First-principles data

crystal  symmetry  case  method  N(E) within ~0.2 eV of EF [states/eV per atom]  degree of spin polarisation around EF [%]  maximum atom-resolved spin moment [Bohr magnetons]
UBiTe  P4/nmm  +3% biaxial strain in the (001) plane, other dimensions held  mBEEF  1.018  79.42  2.738